According to PET-MAD-S 1.6 (machine-learned potential), Si3Ge2Sn (space group P3m1) (+1% biaxial strain in the (0001) plane, other dimensions held) has an energy relative to the unstrained structure of 2.378 meV atom⁻¹ and a mean in-plane stress σ_∥ (positive = tensile) of 1.599 GPa. According to PBEsol, InGa2AlAs4 (space group Pm) (+0.8% uniaxial strain along [010]) has a cell volume per atom of 24.1 Å³ per atom. According to r2SCAN, VIrSi2 (space group Pmc2_1) (-2% biaxial strain in the (001) plane) has a distance from Si to its farthest first-shell neighbor of 2.654 Å and an out-of-plane strain ε_⊥ for the (001) orientation of 2.648 %. At the LDA level, Bi2Te3 (space group R-3m) (-0.75% biaxial strain in the (0001) plane) shows an energy relative to the unstrained structure of 0.820 meV atom⁻¹ and a mean in-plane stress σ_∥ (positive = tensile) of -0.542 GPa. According to MACE-MPA-0 (machine-learned potential), Sc2BiO4I (space group P4/mmm) (remark: without LO-TO splitting) has a highest optical phonon frequency at Γ of 492 cm-1. At the r2SCAN level, Pb2ZrHfO6 (space group R3m) shows a cell length a of 5.867 Å, a unit cell dimension c of 14.57 Å, a volumetric mass density of 8.944 g/cm3 and an average nearest-neighbor distance ⟨d_NN⟩ of 2.112 Å. At the r2SCAN level, Sr2HfTiO6 (space group Pmm2) shows a conduction-band effective mass of 1.35 m_e. According to PBE, Mn21Al2B6 (space group Fm-3m) has a cell volume per atom of 10.2 Å³ per atom. According to PBE+U, BaV2Sb2O7 (space group R32) has a maximum site-projected spin moment of 1.830 μ_B. According to r2SCAN+rVV10, β-Pt2Si has a DOS near E_F (about ±0.2 eV) of 0.192 states/eV per atom. At the PET-OMat-S (machine-learned potential) level, Pb2MnHgO4 (space group P4/mmm) (at 2.5 GPa) shows a cell volume per atom of 17.0 Å³ per atom. At the PBEsol level, In2Ga2P3As (space group R3m) shows a cell volume per atom of 23.4 Å³ per atom.